HSE gives Fe2Rh (Fd-3m) (remark: doubtful) a formation energy of -0.09 eV per atom.

PET-OMAD-S+D3(BJ) (machine-learned potential) gives MgBi4O8 (P-1) (+1% biaxial strain in the (001) plane) a lowest optical phonon at the zone centre (negative if imaginary) of 54.44 cm⁻¹.

PBEsol+DMFT gives As1 Ba1 Ga1 Rh2 (I4mm) (biaxially strained by +1% in the (100) plane, cell otherwise fixed) a largest lasting moment of a d shell in the paramagnet of 0.046 μB, a largest instantaneous moment of a d shell of 1.174 μB and a mass enhancement of the quasiparticles of 1.069.

r²SCAN predicts that ordered Mg0.5Cd0.5O (R-3m) (biaxial ε_∥ = +1.6%, (0001) plane) has a volume of 11.4 Å³ per atom.

HSE gives Pb2SiC (P3m1) a lowest optical phonon at the zone centre (negative if imaginary) of -32.34 cm⁻¹.

r²SCAN+SOC gives Ga3 La1 (Pmmn) a volume of 21.6 Å³ per atom.

HSE predicts that K2Pt (Fm-3m) has a theoretical band gap of 2.14 eV.

OFR2 predicts that Ta1 W3 (Immm) has a volume of 16.2 Å³ per atom.

LDA predicts that B1 Ba3 O3 P1 (P63/mmc) has a theoretical smallest direct gap of 1.607 eV.

r²SCAN gives As1 La2 Pt2 Sb1 (C2/m) (remark: doubtful: the cell and its end members may not have kept one structure) an energy of mixing from LaPtAs and LaPtSb in the P63/mmc structure of 7.793 meV/atom.

MACE-MPA-0+D3(BJ) (machine-learned potential) gives lutetium niobate (P4/nbm) (remark: doubtful: the cell is unstable against strain in DFT) an elastic constant C11 of 259.0 GPa, an elastic constant C12 of 87.87 GPa, an elastic constant C13 of 107.8 GPa, an elastic constant C33 of 370.2 GPa and an elastic constant C44 of -164.5 GPa.

AM05+U predicts that Bi1 Sb2 Sr2 (Immm) has a density of states within about 0.2 eV of the Fermi level of 0.412 states/eV per atom.